First-principles data

compound, symmetry, method, result
tetragonal Nb5Mo4Au intermetallic, "P4/mmm, No. 123", r²SCAN, formation energy -0.10 eV/atom
GdPS4, I41/acd, r²SCAN, mean Bader charge (Gd) 1.99 e; mean Bader charge (P) 1.66 e; mean Bader charge (S) -0.91 e
monoclinic Cr2Rh8Zn intermetallic, "C2/m, No. 12", r²SCAN, quadrupole coupling size (Zn) 1.78 MHz; highest NQR line (Zn) 0.531 MHz
triclinic C16H6F10N2, "P-1, No. 2", r2SCAN+rVV10, elastic constant (C44) 11.4 GPa; elastic constant (C55) 4.4 GPa; elastic constant (C66) 7.1 GPa; elastic constant (C14) -1.1 GPa; elastic constant (C15) 0.2 GPa; elastic constant (C16) 1.9 GPa
tetragonal Nb6RhZn intermetallic, "I4/mmm, No. 139", r²SCAN, nearest neighbours (Nb–Nb) 2.78 Å; nearest neighbours (Nb–Rh) 2.81 Å; nearest neighbours (Nb–Zn) 2.81 Å
tetragonal SrPtAl2Ge (strontium platinum aluminum germanide), "I4mm, No. 107", r²SCAN, mean interband ε2 from 800 to 2500 nm 14
monoclinic CoNiP6 (cobalt nickel phosphide), "C2/m, No. 12", r²SCAN, "electrons per atom (filled shells, Co 3d) 7.9; band centre from the Fermi level (filled shells, Co 3d) -3.01 eV; electrons per atom (filled shells, Ni 3d) 8.7; band centre from the Fermi level (filled shells, Ni 3d) -3.64 eV; electrons per atom (filled shells, P 3p) 3.4; band centre from the Fermi level (filled shells, P 3p) -5.09 eV"
tetragonal BaNiSi (barium nickel silicide), "P4/nmm, No. 129", r2SCAN+rVV10, width of hyperbolic range 0.00 eV; mean interband ε2 from 800 to 2500 nm 21
monoclinic Rb2(PF6)Cl, "C2/m, No. 12", r2SCAN+SOC, r2SCAN gap with the coupling 5.62 eV
hexagonal SrAgP (strontium silver phosphide), "P-6m2, No. 187", r²SCAN, sunlight absorbed by an opaque piece 66 %; daylight through a 10 nm film 34 %; width of hyperbolic range 0.00 eV; mean interband ε2 from 800 to 2500 nm 1.6
Zr5Zn, C2/m, r²SCAN, nearest neighbours (Zr–Zn) 2.97 Å; nearest neighbours (Zr–Zr) 3.02 Å
orthorhombic ScMn6Al6 intermetallic, "Imm2, No. 44", r²SCAN, elastic constant (C44) 78.3 GPa; elastic constant (C55) 70.2 GPa; elastic constant (C66) 69.8 GPa